First-principles data

Within HSE06 hybrid DFT, the (110) surface of TiTaMoIr (F-43m) (4.4 Å film) is found to have a density of states within about 0.2 eV of the Fermi level of 0.558 states/eV per atom.

Within r2SCAN meta-GGA, a neutral P self-interstitial in Ba3Sb2P (P-62m) (36-atom cell) is found to have a largest shift of a host atom of 0.368 Å.